Simulation summary

orthorhombic PbZrO3, Se substituting for O, 4f site, 2 × Zr at mean 2.05 Å by HSE06 => distance from the Se atom to its nearest neighbour, O (charge +6) 1.73 Å, displacement of the Se atom from the lattice site (charge +6) 1.98 Å, distance from the Se atom to its nearest neighbour, Zr (charge 0) 2.52 Å, displacement of the Se atom from the lattice site (charge 0) 0.05 Å, distance from the Se atom to its nearest neighbour, Zr (charge -4) 2.59 Å, displacement of the Se atom from the lattice site (charge -4) 0.22 Å